First-principles data

PBEsol gives In5AgLa in P4/mmm, No. 123 a bulk modulus K of 60 GPa.
r2SCAN predicts that Sc4Sb3Se in Cmmm, No. 65 has a bulk modulus K of 73 GPa.
r2SCAN predicts that Heusler InPd2Sc in Fm-3m, No. 225 has a bulk modulus K of 133 GPa.
r2SCAN gives HfCa4O6 in R-3c, No. 167 a bulk modulus K of 99 GPa.
r2SCAN+rVV10 predicts that Ga4SbP3 in Amm2 has a bulk modulus K of 78 GPa.
r2SCAN gives Ga2Y4O in Cmce, No. 64 a bulk modulus K of 77 GPa.
r2SCAN gives In2PuSb in P4/mmm, No. 123 a bulk modulus K of 55 GPa.
r2SCAN gives Ag2CdSnTe4 in I-42m a bulk modulus K of 41 GPa.
r2SCAN gives Fe2K4O5 in P21/c, No. 14 a bulk modulus K of 53 GPa.
r2SCAN gives chalcopyrite SnMgP2 a bulk modulus K of 63 GPa.
r2SCAN gives Ga2CoFe5 in Pbam, No. 55 a bulk modulus K of 163 GPa.
r2SCAN+rVV10 predicts that HgMg2Se3 in Imm2, No. 44 has a bulk modulus K of 51 GPa.
r2SCAN+rVV10 gives CdZn3Se4 in P-43m a bulk modulus K of 64 GPa.
r2SCAN gives CrTi4Te2 in I4/mcm, No. 140 a bulk modulus K of 88 GPa.
r2SCAN predicts that Nd2Zn15Ge2 in R-3m has a bulk modulus K of 88 GPa.
r2SCAN+rVV10 predicts that BeCdPb2As4 in I-42m has a bulk modulus K of 57 GPa.